| formula | space group | case | functional | remark | result |
|---|---|---|---|---|---|
| silver tantalum antimonide (AgTa2Sb3) | P-4m2 | Hg atom occupying an Ag lattice site, substituted fraction x = 1/4 | PBEsol | - | lattice constant a 3.843 Å; unit-cell edge length c 8.336 Å; ⟨d_NN⟩ (dopant site, 8-fold coordination) 2.849 Å; per-atom volume change ΔV/V_0 0.799 % |
| Ba3BAsO3 | P63/mmc | neutral B-on-As antisite, 32-atom cell | PBE | doubtful | max. atomic spin moment m_s 1.086 μB |